Simulation summary

r2SCAN meta-GGA gives gallium diffusing by the vacancy mechanism in cubic RuTi (Pm-3m, cubic) (on Ru's site, paired with a vacancy of Ru, rich limits set by the pure elements or spontaneous vacancies, ignoring other compounds) (remark: this method missed its lab check; an upper bound; diffusion in real samples may be far faster) an E$_a$ for diffusion, equilibrium c$_v$, Ru-rich of 7.08 eV and an E$_a$ for diffusion, equilibrium c$_v$, Ti-rich of 5.38 eV.

DD-PBE0 on HSE06 geometries predicts that the lanthanum-hydrogen pair (La$_{Zr}$–H$_{i}$) in monoclinic ZrO$_2$ (charge -1, spin 1/2, about C1 symmetry, nucleus: Zr with 7 O at 2.09 to 2.27 Å, 3.32 Å from the atom with the most spin) (remark: hardly checked against measurements for such a metal; this charge is never the stable one; the orbital term is left out, and may be large; the isotropic part lacks core polarization) has a ⁹¹Zr anisotropic hyperfine coupling constant b (A∥ = a + 2b) of -5.39 MHz.

HSE06 on r2SCAN geometries predicts that a Zn atom (bonded to 4 O at 1.95 to 1.99 Å) (the lower in coupling of 2 such) in amorphous gallium-zinc oxide (1:5 Ga:Zn) (defect-free, quenched sample 7) (remark: such values missed their lab check; a learned potential made the glass) has a ⁶⁷Zn quadrupolar coupling constant C_Q of 13.4 MHz.

r2SCAN+rVV10 gives pyridine adsorbed on Ge(100)-(2×1), with one SH and one H on each dimer, and every SH on the same side of the row (coverage 0.78 per nm², intact) (remark: not checked against measurements; at best metastable, as a reacted form is lower in r2SCAN+rVV10) an adsorbate binding energy E$_b$ (more negative = stronger binding) of -0.59 eV.

r2SCAN with half a core hole gives an O atom (neighbours Ga at 1.84 Å (which has 4 O), Zn at 2.05 Å (4 O), Zn at 2.14 Å (4 O), Zn at 2.21 Å (5 O)) in low-density a-InGaZnO$_4$ (ρ = 5.53 g/cm³) (defect-free, quenched sample 5, 1 eV broadening, energy scale calibrated to ZnO's measured peak) (remark: such values missed their lab check; a learned potential made the glass) an oxygen K-edge XAS onset (0.25 Mb cross-section threshold) of 531.70 eV, a spectral centroid E$_c$ of the oxygen K-edge absorption in the range 528 to 548 eV of 538.65 eV, a 1st peak energy in O K-XANES (of 3 peaks) of 534.6 eV, an E$_{peak}$ (O K-edge XAS, 2nd of 3 peaks) of 536.3 eV and an energy of the 3rd of 3 peaks in the O K-edge XAS spectrum of 538.8 eV.

RPBE gives an isolated Mn adatom on Cu(111) under 1.5% biaxial tensile strain (remark: the same calculation in r2SCAN+rVV10 missed its lab check on metal adatoms) an adatom adsorption energy, E$_{ads}$ = E(slab+atom) − E(slab) − E(atom) of -2.050 eV.

r2SCAN meta-GGA predicts that interstitial argon (Ar$_{i}$) in orthorhombic Si$_2$CN$_4$ (Aea2, orthorhombic) has a Bader charge of the Ar atom in charge state 0 of -0.02 e, a Bader charge of the Ar atom in charge state -2 of -0.03 e and a Bader charge of the Ar atom in charge state -4 of -0.04 e.

HSE06 hybrid DFT predicts that the hafnium-magnesium pair (Hf$_{Al}$–Mg$_{Al}$) in alpha-Al$_2$O$_3$ (in its lowest form at each charge) (remark: the supercell may bias an open shell's anisotropy; not checked against measurements) has a change in defect formation energy at -1.5% volumetric strain under hydrostatic deformation, charge state -1, Fermi level at the VBM of 395 meV, a change in defect formation energy at +1.5% volumetric strain under hydrostatic deformation, charge state -1, Fermi level at the VBM of -386 meV, a formation energy at -2% (001) biaxial strain relative to the unstrained crystal, charge state -1, Fermi level at the valence band maximum of 998 meV, a formation energy at +2% (001) biaxial strain relative to the unstrained crystal, charge state -1, Fermi level at the valence band maximum of -1191 meV, a formation energy at -1% strain under [100] uniaxial stress relative to the unstrained crystal, charge state -1, energetically most favourable orientation, Fermi level at the valence band maximum of 155 meV and a formation energy at +1% strain under [100] uniaxial stress relative to the unstrained crystal, charge state -1, energetically most favourable orientation, Fermi level at the valence band maximum of -216 meV.

PW6B95-D3(BJ)//ωB97X-D3(BJ) predicts that the product complex of the gas-phase ligand exchange WH2Cp2 + TiCl4 → WHCp2Cl + TiHCl3 (singlet) (remark: not checked against measurements) has a ΔH(298 K) relative to separated reactants of 10.9 kJ mol⁻¹.

PBEsol ΔSCF on r2SCAN+rVV10 geometries predicts that a Cl atom (bonded to 3 Y of the surface) of reacted HfCl4 (split into Cl3Hf (on O and Y) and Cl (on Y)) on bixbyite Y$_2$O$_3$ exposing an adsorbate-free (111) plane (coverage 0.52 per nm²) (remark: not checked against measurements; other products may be lower) has a Cl 2p3/2 XPS chemical shift referenced to the Cl atom bonded to Hf in the free HfCl$_4$ molecule of -2.98 eV.

ωB97M-V/SMD//B3LYP-D4 predicts that Si-C bond oxidation of Si(OH)F$_2$-CH$_2$SiH$_3$ (cluster model for SiC or SiCO) by aqueous H$_2$SO$_5$ (3 further explicit waters, etchant at 1 mol/L, its parts already together, multistep oxidation) (remark: this method missed its lab check; probably too high, as this functional overestimates saddles with a long O-O bond) has a gas-phase electronic energy term in the Gibbs free energy barrier ΔG‡ at 25 °C of 56.6 kJ mol⁻¹, a solvation part of ΔG$_{act}$ (continuum model, T = 25 °C) of 33.4 kJ mol⁻¹, a ZPE correction to the activation free energy at 25 °C of -4.3 kJ mol⁻¹, a thermal enthalpy contribution to the Gibbs free energy of activation at 25 °C of 3.0 kJ mol⁻¹ and an entropic contribution (−TΔS‡) to the Gibbs free energy of activation at 25 °C of 45.4 kJ mol⁻¹.

r2SCAN-D4//ωB97X-D3(BJ) gives hfac⁻ formation by DEA to gaseous Pd(OH)(1,1,1,5,5,5-hexafluoropentane-2,4-dionato), with Pd(OH) as the neutral co-fragment (hfac: hexafluoroacetylacetonato) (remark: not checked against measurements) an E$_{th}$ (thermochemical, 0 K) of -0.63 eV.

HSE06 hybrid DFT gives the nitrogen-tin pair (N$_{As}$–Sn$_{Ga}$) in zinc blende GaAs (F-43m, cubic) (in its lowest form at each charge) (remark: the pair may not be bound) a min eig(P$_{ij}$), elastic dipole tensor, q = +1, E$_F$ − E$_{VBM}$ = 0 (positive for expansion) of -8.4 eV, an elastic dipole P$_{mid}$ (intermediate eigenvalue, positive for outward expansion of the crystal), charge +1, E$_F$ = VBM of -8.4 eV and a highest principal component of the elastic dipole tensor, P$_{max}$ (charge state +1, Fermi level at the valence band maximum, positive for expansion of the host) of -7.5 eV.

HISS predicts that the titanium-vacancy pair (Ti$_{Hf}$–V$_{O}$) in monoclinic HfO$_2$ (P2$_1$/c, monoclinic) (on the O site with 3 Hf neighbours at a mean 2.08 Å, net spin 2 μB at charge 0 and 1 μB at charge -1, in a metastable form at charge -1) (remark: the host also self-traps holes; such values missed their lab check) has an E$_{em}$ for hole capture at q = -1 (vertical, if radiative) of 4.07 eV and an E$_{opt}$ (vertical), hole photoionization to the valence band from charge 0 of 6.11 eV.

rev-vdW-DF2 gives adsorbed Si$_2$Cl$_6$ on the Si-terminated (111) surface of C54-phase TiSi$_2$ at a CH$_3$CH(CH$_3$)O precoverage of 3.7 nm⁻² (1.36 nm² cell) (remark: the surface itself rearranges) a maximum Cl-Si bond length within the adsorbate of 2.05 Å and an internal Si-Si bond length of the adsorbate of 2.34 Å.

DFT-LDA gives Fe-doped wurtzite GaN with Fe on 4.17% of cation sites (stress-free, one quasi-random Ga46Fe2N48 cell, single domain) (remark: the same calculation in r2SCAN+rVV10 missed its lab check) a piezoelectric charge coefficient (d33) of 2.8 pm/V, a piezoelectric charge coefficient (d31) of -1.5 pm/V, a piezoelectric charge coefficient (d15) of -3.3 pm/V and an effective d33,f of a film clamped by its substrate, along c of 2.01 pm/V.

r2SCAN+rVV10 predicts that the ligand transfer F* + Ga(CH3)3 → CH3* + GaF(CH3)2, which hands CH3 to a top Li atom (originally bonded to 5 F) on LiF(100) facet (1.18 nm² cell) (remark: not checked against measurements) has an adsorption energy of the reactant in the initial state, negative when bound of -0.79 eV.

LAK on r2SCAN geometries predicts that an O atom (bonded to 3 In and 1 Zn; 3.06 Å from the defect) at interstitial H (charge -1; as H on metal; nearest metals In at 1.8 Å, In at 1.8 Å, In at 3.2 Å, In at 3.5 Å and In at 3.6 Å) in amorphous indium-zinc oxide (2:1 In:Zn) (remark: such values missed their lab check; a learned potential made the glass; usually not the lowest form at this charge; includes a lasting rearrangement of the glass) has a ¹⁷O quadrupolar coupling constant C_Q of 3.34 MHz.

r2SCAN on PBEsol geometries gives randomly distributed S_Mo substitutional defects in cubic Mo (Im-3m, cubic) (12.0 per 100 lattice sites) an approximate Mo share of the projected DOS at the Fermi level of 98 % and an approximate S share of the projected DOS at the Fermi level of 2 %.

DFT-LDA predicts that rock salt AlN with In on 16.7% of the cation sites and Gd on 16.7% of the cation sites (stress-free, one quasi-random Al32In8Gd8N48 cell) (remark: not checked against measurements) has a unit-cell parameter a of 4.341 Å.

harmonic transition-state theory on rev-vdW-DF2 gives the reaction HCOOH* → HCOO* + H* on Ru(10-15) precovered with 2.2 tmm per nm² (1.35 nm² cell, tmm: trimethylenemethane) (remark: this method missed its lab check on clean surfaces' barriers; the layer has a lower arrangement that the search missed; the barrier may be too high, as the path starts above the reactants' lowest state; counts from the reactant's rearranged layer; the top may be too high, as its layer is in a higher form than the reactant's; the search may have missed a lower arrangement of the layer; any barrier to entering the layer is left out) a log₁₀ of the reaction probability per gas-surface collision at 300 °C, without blocking by the layer of 0.0.

ωB97M-V/C-PCM//B3LYP-D4 predicts that H$_3$PO$_4$-assisted hydrolysis of the Si–Ge bond in the SiGe cluster model SiH(GeH$_3$)$_2$-GeH$_3$ in aqueous solution (3 further explicit waters, etchant at 1 mol/L, direct path with no adduct) (remark: this method missed its lab check; the change with temperature is unreliable; ωB97M-V's barriers for Ge and SiGe are far above those from measured etch rates) has a log10 k (Eyring, per bond, k in s⁻¹, 80 °C, 1 M etchant) of -9.4 and a log10 k (Eyring, per bond, k in s⁻¹, 160 °C, 1 M etchant) of -7.1.

HSE06 on r2SCAN geometries predicts that an O atom (bonded to 4 Zn; 3.66 Å from the defect) at interstitial H (charge -1; as H on metal; nearest metals Ga at 1.6 Å, Zn at 2.2 Å, Ga at 2.5 Å, Zn at 2.9 Å and Zn at 3.0 Å) in amorphous gallium-zinc oxide (1:1 Ga:Zn) (remark: such values missed their lab check; a learned potential made the glass; usually not the lowest form at this charge) has a ¹⁷O quadrupolar coupling constant C_Q of 2.91 MHz.

HSE06 hybrid DFT predicts that the aluminum-aluminum pair (Al$_{Si}$–Al$_{Si}$) in sinoite (Si$_2$N$_2$O) (charge 0, spin 1, about C1 symmetry, nucleus: O with 2 Si at 1.61 to 1.64 Å, 4.54 Å from the atom with the most spin) has a net p-electron spin within the atom's projector augmented-wave sphere of 0.021 electrons.

r2SCAN-D4//ωB97X-D3(BJ) predicts that the gas-phase reaction Ti(OH)$_3$Cl + H$_2$O → Ti(OH)$_4$ + HCl (remark: the same calculation in ωB97M-V missed its lab check on activation energies; the saddle lies below the separated products) has a ΔH‡ (298 K, singlet path, vs. separated reactants) of 5.8 kJ mol⁻¹.

ωB97M-V/C-PCM//B3LYP-D4 predicts that the aqueous cleavage of the Si-N bond of Si(OSiH3)3-NHSiH3 (a cluster model of silicon oxynitride) by HO2⁻ (keeping its O-O bond) (3 further explicit waters, etchant at 1 mol/L, associative path) (remark: this method missed its lab check; in ωB97M-V/SMD it lies below a neighboring minimum, so is no barrier from that side) has a G$_{rel}$ of the 2nd TS (H transfer, 25 °C, reference: reactants at infinite separation) of 26.6 kJ mol⁻¹ and a free energy of the third transition state (Si-N bond breaking) with respect to the isolated reactants at 25 °C of 29.9 kJ mol⁻¹.

r2SCAN+rVV10 gives the etch step (*Ge)(*Si)Si(OH)2 + H2O(g) + H2O(g) → (*Ge)Si(OH)3 + *SiH + H2O(g) (H2O breaking the Si-Si back bond, with a second H2O as the proton's relay; once the site has reacted with 1 H2O) on (100)-oriented Si$_{0.5}$Ge$_{0.5}$ with a 2×1 surface whose dimer atoms each carry one H (at the Si that starts bonded to O at 1.64, O at 1.65, Si at 2.36 and Ge at 2.41 Å, whose 2.36 Å bond breaks, 1.22 nm² cell) (remark: this method missed its lab check on barriers; a lower path may exist; one random arrangement of the alloy; other bonds change too; the relay never takes the proton) a forward barrier from the adsorbed state of 1.48 eV, a barrier height relative to the separated reactants of 0.42 eV, a transition-state energy relative to the adsorbed products of 2.73 eV and an overall reaction barrier, taken as the greatest climb from any state to a later one on the energy profile including desorption of 1.48 eV.

DFT-LDA gives the ZrSSe-on-GaSe bilayer, AbbA BaC stacked, with the ZrSSe layer ordered S-Zr-Se upward (sites lettered from the bottom, anions in capitals, strained to a common lattice) (remark: not checked against measurements) a VBM energy with the top-side vacuum level set to zero of -6.016 eV and an E$_{CBM}$ w.r.t. the vacuum above the top surface of -5.465 eV.

DD-PBE0 on HSE06 geometries gives the oxygen-titanium pair (O$_{C}$–Ti$_{Si}$) in 4H-SiC (4H polytype, charge +1, spin 1/2, on the hexagonal site of C and the quasi-cubic site of Si, about Cs symmetry, nucleus: Ti with 3 C at 2.00 to 2.14 Å and 1 O at 2.13 Å, part of the defect and with the most spin) a site spin magnetisation (Voronoi-cell integration) of 0.820 electrons.

r2SCAN meta-GGA gives an O atom (bonded to 3 In; 3.30 Å from the defect) at interstitial H (charge +1; as a hydroxyl; nearest metals In at 2.7 Å, Zn at 2.7 Å, In at 2.8 Å, In at 2.9 Å and In at 3.2 Å) in amorphous indium-zinc oxide (5:1 In:Zn) (remark: such values missed their lab check; a learned potential made the glass; includes a lasting rearrangement of the glass) a ¹⁷O quadrupolar coupling constant C_Q of 4.78 MHz and an electric field gradient asymmetry parameter of 0.71.

PBEsol on HSE06 geometries predicts that the silicon-silicon pair (Si$_{Hf}$–Si$_{Hf}$) in zircon-type HfSiO$_4$ (charge +3, spin 3/2, about C1 symmetry, nucleus: O with 1 Si at 1.71 Å and 1 Hf at 2.33 Å, 3.05 Å from the atom with the most spin) has a ¹⁷O isotropic hyperfine coupling constant of -9.03 MHz, a ¹⁷O dipolar hyperfine coupling T (A∥ = a$_{iso}$ + 2T) of -29.0 MHz, a ¹⁷O C$_Q$ of -8.46 MHz and a site spin magnetisation (Voronoi-cell integration) of 0.649 electrons.

ωB97X-D3(BJ) gives the gas-phase protolysis Ni(CH2CHCH2)Cp + HBr → NiCpBr + CH3CHCH2 a bond length r(Ni–C) (reactant 1, reacting bond) of 1.94 Å, a Mayer's bond order for the reacting nickel-carbon bond in the first-listed reactant of 1.96, a Hirshfeld partial charge on the Ni atom of the first reactant of 0.10 e, a second reactant's reacting H–Br bond length of 1.42 Å and a H–Br Mayer bond order in the second reactant (reacting bond) of 0.99.